Computed values

- Pb4SiGe3 [P3m1], -0.75% biaxial strain in the (10-10) plane: AM05 V/N 31.6 Å³/atom
- V$_{6}$WSi [Pm$\bar{3}$]: PET-OMat-S (machine-learned potential) V/N 13.7 Å³/atom
- Ti$_{3}$Ta$_{3}$Al$_{2}$C$_{4}$ [P3m1]: GAM V/N 12.6 Å³/atom
- Cd$_{2}$AsAt [I$\bar{4}$2d]: hybrid DFT (HSE06) V/N 35.5 Å³/atom